Simulation summary

DFT-r2SCAN gives orthorhombic Al1 Cu2 Zr2 (space group No. 65) a unscreened plasma energy of free electrons of 4.11 eV, a least unscreened plasma energy over polarisations of 3.47 eV, a lowest plasmon of 15.03 eV, a plasmonic quality −ε1/ε2 at 633 nm of 0.15, a sunlight absorbed by an opaque piece of 40 % and a daylight through a 10 nm film of 26 %.
DFT-r2SCAN predicts that MoMn2GeN (space group P4/mmm) has a unscreened plasma energy of free electrons of 4.18 eV, a least unscreened plasma energy over polarisations of 4.10 eV, a lowest plasmon of 19.50 eV, a sunlight absorbed by an opaque piece of 41 %, a daylight through a 10 nm film of 21 % and a width of hyperbolic range of 0.00 eV.